Simulation summary

- Mo1 N2 V1 [No. 187], uniaxially strained by +1.5% along [11-20]: PBE volume per atom 9.5 Å³ per atom
- Mo2 Si6 W1 [No. 21], uniaxially strained by -0.8% along [001]: PBE energy difference ΔE with respect to the unstrained lattice 0.992 meV/atom, uniaxial tensile stress (negative in compression) -2.920 GPa